Simulation summary

Calculations on Si dangling bond with two Si and one O back bonds near the Si(001)/HfSiO4 interface (0.6 Å into the Si from interface 2, the lower (001) face of Si against HfSiO4, total charge 0, reaction: Si• + HCl → Si-Cl + H) with HISS (remark: one path at one site in one model; the released atom ends up bonded, not free; an end point may not be fully relaxed; the path dips below its end; not checked against measurements) yield a ΔEFS vs. DB⁰ + HCl(g) of 0.55 eV.